Simulation summary

## GaP (gallium phosphide), N–Si complex (N_P–Si_Ga), 0 charge state, C_3v configuration
HSE06 at r²SCAN's lattice results
bond length N-Si (at the defect, 64-site cell, one k-point): 1.834 Å